At the PET-MAD-S 1.6+D3(BJ) (machine-learned potential) level, Zn3SSe2(11-20) (space group P3m1) (6.0 Å film) shows an E_surf of 0.64 J m⁻².
At the GGA-PBE level, matlockite-type BaFCl(100) (space group P4/nmm) (6.6 Å film) shows an electron affinity of 1.25 eV.
According to HSE, a 2D slab of Mo2Se3Te has an ionization potential (IP) of 5.58 eV.
At the GGA-PBE level, VMoCo3Ni (space group C2) shows a density of states within about 0.4 eV of the Fermi energy of 1.285 states/eV per atom, a spin polarization around the Fermi energy of -27.03 %, a maximum site-projected spin moment of 0.776 μ_B and a VMoNi4–VMoCo4 mixing energy (C2/m endmembers as reference) of 9.330 meV/atom.
At the PBEsol+D3 level, ZnHgSeTe(11-20) (space group R3m) (8.6 Å film) shows an ionization potential (IP) of 5.27 eV.
According to RPBE, a (001) slab of zirconium(IV) carbide (about 9 Å thick, with Nb for the outermost Zr) has a density of states within about 0.2 eV of the Fermi energy of 0.210 states/eV per atom.
At the PET-OMat-S (machine-learned potential) level, Al substituting for Si in Sn2Ge5Si (space group I-4) (1 in 4) shows a substitution energy of -0.02 eV.
According to GGA-PBE, Ta2Nb2C3(11-20) (space group R3m) (4.7 Å film) has a density of states within about 0.2 eV of the Fermi energy of 0.603 states/eV per atom.